Calculated properties

amorphous InGaZnO₄ surface with OH at an areal density of 6.9 nm⁻², surface Ga atom (bonded to 3 O, and to O of the adsorbate; 1.1 Å below the adsorbate-free surface's top heavy atom) beside the adsorbed product of the step O-GaMe2* + H2O → O-GaMe(OH)* + CH4 (earlier: GaMe3 binds at O-H and loses Me as CH4), adsorption density 0.86 nm⁻²
functional: HSE06 ΔSCF on r2SCAN+rVV10 geometries
remark: its lab check passed, but had no case like this; one small patch, and a learned potential made the glass; the surface is metastable, as it has a lower form; its calibration, in a metal, may not carry over; the product may have lower forms
core-level Ga 2p3/2 binding energy (from the vacuum level of the adsorbate-free surface, calibrated to one measured line): 1122.68 eV